Computed values

r²SCAN predicts that Sr2Au7Ga2 [C2/m] has an interband part of Im ε(ω) at a photon energy of 0.5 eV of 118, an interband part of Im ε(ω) at a photon energy of 0.75 eV of 61, an interband part of Im ε(ω) at a photon energy of 1 eV of 30, an interband part of Im ε(ω) at a photon energy of 1.25 eV of 20, an interband part of Im ε(ω) at a photon energy of 1.5 eV of 15 and an interband part of Im ε(ω) at a photon energy of 2 eV of 9.9.
r²SCAN gives tetragonal CaPt<sub>2</sub>InGe [No. 129] a partial DOS of Ca 3d states at E<sub>F</sub> per eV and Ca atom of 0.38, a partial DOS of Pt 5d states at E<sub>F</sub> per eV and Pt atom of 0.36, a partial DOS of In 5s states at E<sub>F</sub> per eV and In atom of 0.063, a partial DOS of In 5p states at E<sub>F</sub> per eV and In atom of 0.54, a partial DOS of Ge 4s states at E<sub>F</sub> per eV and Ge atom of 0.045 and a partial DOS of Ge 4p states at E<sub>F</sub> per eV and Ge atom of 0.46.